Computed values

Task: estimate the vdW-DF-C09 result for AuLa$_2$LiO$_2$Se$_2$ (P$\bar{4}$m2, #115).
Answer: average volume per atom 19.0 Å³/atom

Q: What does rVV10 give for PtS$_4$Se$_2$Sn$_2$ (C2/m, #12) (under biaxial strain of +0.5% in the (100) plane)?
A: The average volume per atom is 23.4 Å³/atom.

Task: estimate the MACE-MPA-0 (machine-learned potential) result for C$_3$NSc$_5$ (P6$_3$mc, #186).
Answer: average volume per atom 15.2 Å³/atom

Q: What does r2SCAN meta-GGA give for GeRuTi (P6$_3$/mmc, #194)?
A: The average volume per atom is 14.5 Å³/atom.